compound, symmetry, case, theory, remark, E_surf [J/m²]
Zr2Ni4ZnAl, P-3m1, "(11-20) surface, 10.1 Å film", r2SCAN-L, doubtful: it includes the strain energy of another functional's geometry, 1.90
MoO6Ta2, P42/mnm, "(001) facet, 4.3 Å thick film", vdW-DF-cx, doubtful: it includes the strain energy of another functional's geometry, 2.38
ordered BaSn0.5Ge0.5, Amm2, "(010) facet, 7.7 Å thick film", LDA, -, 0.99
full-Heusler Ru2SiTi, -, "(110) facet, 18.9 Å thick film", PET-MAD-S 1.6 (machine-learned potential), -, 2.73
ordered Cd0.2Zn0.8S, Imm2, "(100) facet, 7.7 Å thick film", TM, doubtful: it includes the strain energy of another functional's geometry, 0.51
K3Sb2, C2/c, "(110) facet, 6.4 Å thick film", vdW-DF3-opt2, doubtful: it includes the strain energy of another functional's geometry, 0.23
Ag2CuZn3, Cmmm, "(010) surface, 6.3 Å film", HSE12, doubtful: it includes the strain energy of another functional's geometry, 1.11
Cu3SbTe4, I-42m, "(100) facet, 12.1 Å thick film", r2SCAN, -, 0.46
In3TiZr4, I4/mmm, "(100) facet, 6.5 Å thick film", HSE06, doubtful: it includes the strain energy of another functional's geometry, 1.56
Bi2MgNi2Zr, I-42d, "(110) facet, 10.9 Å thick film", PBEsol, -, 1.31
Cd4SSe2Te, I-42m, "(100) surface, 15.3 Å film", r2SCAN+D4, doubtful: it includes the strain energy of another functional's geometry, 0.79
CaGa3Ir, I4mm, "(100) facet, 6.3 Å thick film", r2SCAN+SOC, doubtful: it includes the strain energy of another functional's geometry, 1.08